Computed values

## tetragonal CaO8V2Zr in #119
r²SCAN results
r2SCAN-calculated ε_inf: 4.39

## triclinic silver pyrotungstate (Ag2W2O7) in #2
r²SCAN results
r2SCAN-calculated ε_inf: 5.22

## rhombohedral ordered MgTe0.25S0.75 in #160
r²SCAN results
r2SCAN-calculated ε_inf: 4.18

## trigonal S2TeTl6 in #157
r²SCAN results
r2SCAN-calculated ε_inf: 13.37

## chalcopyrite copper indium ditelluride
r²SCAN results
r2SCAN-calculated ε_inf: 11.76
experiment: electronic permittivity = 9.3

## monoclinic As4Ba3Ge2 in #14
r²SCAN results
r2SCAN-calculated ε_inf: 10.23

## monoclinic AgGaS3Zn in #4
r²SCAN results
r2SCAN-calculated ε_inf: 5.89

## tetragonal BaCu2O2 in #141
r²SCAN results
r2SCAN-calculated ε_inf: 5.54